Calculated properties

* Ti9Ta2Pd16 (Fmm2), far pair: DFT-PBEsol density of states within about 0.4 eV of the Fermi energy 0.823 states/eV per atom, pair interaction energy E_int (negative values indicate attraction) 0.220 eV
* CrP2 (C2/m), (100) surface, 10.6 Å film: DFT-PBEsol surface energy 1.7 J m⁻²
* intermetallic SrCa₃MgZn₃ (Fmmm): DFT-PBEsol volume 26 A^3/atom
* intermetallic Co₄PdNi (Amm2), (010) face, 5.1 Å film: DFT-r2SCAN density of states within about 0.2 eV of the Fermi energy 0.798 states/eV per atom, spin polarisation near the Fermi level -65.19 %, maximum atom-resolved spin moment 2.184 Bohr magnetons
* YGeS (P4/nmm), (101) face, 10.3 Å film: DFT-PBEsol (remark: doubtful) work function Φ 4.3 eV
* Pb₅CdSe₃Te₃ (Pmm2), neutral Te antisite on the Pb site (TePb) (site 1 of 5), 24-atom cell: vdW-DF-cx (remark: doubtful: the moment doesn't fit the electron count, so bands are partly filled on this k-mesh) computed highest occupied to lowest unoccupied eigenvalue gap 0.000 eV
* intermetallic Li₈Pb₃ (C2/m), (110) face, 4.0 Å film: r2SCAN+rVV10+SOC work function Φ 2.9 eV
* intermetallic Zr₂Ni₃CuGa₂ (P3m1), (112̄0) face, 8.2 Å film: SevenNet-0 (machine-learned potential) surface energy 1.4 J m⁻²
* strontium rhodium silver antimonide Sr₂Rh₄AgSb₃ (P4̄m2), Au on the Rh site (AuRh) (site 1 of 3), 1 in 16: r2SCAN+SOC density of states within about 0.4 eV of the Fermi energy 0.637 states/eV per atom
* Cd3Zn2SeTe4 (Imm2), (010) surface, 4.4 Å film: DFT-r2SCAN computed minimum vertical band gap 1.924 eV
* cubic aluminum arsenide, Bi on the As site (BiAs), 3.7% Bi: DFT-HSE06 computed largest energy gap near the Fermi level 1.930 eV, computed highest occupied to lowest unoccupied eigenvalue gap 1.930 eV [observed: undoped AlAs (F-43m): band gap 2.16 eV (298 K)]
* half-Heusler HfRhAs (F-43m): DFT-PBEsol computed band gap E_g 0.4 eV
* intermetallic SrCu₄Ga₄ (I4/m): BLYP (remark: doubtful: it includes the strain energy of another functional's geometry) ΔE_f -0.1 eV per atom
* Cd7ZnSe8 (Cm), neutral Se vacancy (site 8 of 8), 32-atom cell: rev-vdW-DF2 computed largest energy gap near the Fermi level 1.026 eV, computed highest occupied to lowest unoccupied eigenvalue gap 1.026 eV
* TmSeO3Cl (Pnma): TM maximum atom-resolved spin moment 1.889 Bohr magnetons
* kyanite (Al₂SiO₅): DFT-r2SCAN ΔE_f -3.2 eV per atom [observed: formation enthalpy -2593.8 kJ/mol (kyanite, 298.15 K)]
* intermetallic SrMg₃Ag₂ (P6/mmm): r2SCAN+SOC density of states within about 0.4 eV of the Fermi energy 0.487 states/eV per atom
* intermetallic Nb₃In (Pm3̄n), vanadium on the In site, 12.5% V: optB88-vdW density of states within about 0.4 eV of the Fermi energy 1.195 states/eV per atom
* Co2NiAg (I4/mmm), (100) surface, 7.1 Å film: DFT-r2SCAN density of states within about 0.2 eV of the Fermi energy 0.824 states/eV per atom, spin polarisation near the Fermi level -70.41 %, maximum atom-resolved spin moment 2.115 Bohr magnetons
* TiIrCoSi (F-43m): DFT-HSE06 (remark: not the ground state) net magnetic moment μ 0.5 μB/atom
* TaAs2 (C2/m), (010) surface, 8.4 Å film: DFT-r2SCAN surface energy 1.8 J m⁻²
* lanthanum tantalum oxide LaTa₃O₉ (Pnma), neutral O vacancy (VO) (site 4 of 6), 52-atom cell: DFT-r2SCAN average outward breathing displacement of the defect's nearest neighbours 0.030 angstrom, largest atomic shift in the host crystal 0.277 angstrom
* intermetallic NiPtBi₂ (P3̄m1): DFT-HSE06 (remark: doubtful: it includes the strain energy of another functional's geometry) ΔE_f -0.2 eV per atom
* intermetallic VNi₅ (Cmmm): MEAM (force field) (remark: doubtful: it relaxed to a cell whose proportions differ from the given one's by over 8%) lowest q = 0 optical phonon frequency ν_opt (minus sign if imaginary) 123.1 cm-1